First-principles data

1. cubic ordered Au2Se0.5S0.5 in No. 215: DFT-HSE06 theoretical direct band gap 3.07 eV